First-principles data

r2SCAN gives a Ga atom (bonded to 5 O; 3.08 Å from the defect) at an O vacancy holding one H (charge -1; as H on metal; the missing O was bonded to 2 In and 1 Zn; nearest metals In at 1.4 Å, In at 2.4 Å, Zn at 2.6 Å, Ga at 3.1 Å and In at 3.7 Å) in low-density amorphous InGaZnO$_{4}$ (4.75 g/cm³) (remark: not checked against measurements; a learned potential made the glass; metals trap two of the electrons, and in HSE06 such forms are almost never as stable as charge +1; without the cell's charged background, about 0.2 eV higher per unit of positive charge; with the core hole its sign may differ) a ΔE$_{B}$(Ga 1s, initial state) with respect to the pristine-film Ga average of -0.03 eV and an initial-state gallium 1s core-electron binding energy minus that of the same atom without the defect of -0.17 eV.
r2SCAN predicts that a Ga atom (bonded to 4 O; 2.85 Å from the defect) at an O vacancy holding two H (charge +2; as one H on metal and a hydroxyl; the missing O was bonded to 4 Ga; nearest metals Ga at 1.8 Å, Ga at 2.1 Å, Ga at 2.2 Å, Ga at 2.4 Å and Ga at 3.3 Å) in Ga$_{2}$O$_{3}$ in the amorphous phase (remark: not checked against measurements; a learned potential made the glass; without the cell's charged background, about 0.2 eV higher per unit of positive charge; with the core hole its sign may differ) has a ΔE$_{B}$(Ga 1s, initial state) with respect to the pristine-film Ga average of 0.25 eV and an initial-state gallium 1s core-electron binding energy minus that of the same atom without the defect of 0.36 eV.